{"compound": "CsLiCuAgBr4", "space_group": "C2", "method": "HSE", "average bond length from Cu to its 3 closest atoms [Å]": 2.463, "average bond length from Ag to its 3 closest atoms [Å]": 2.625}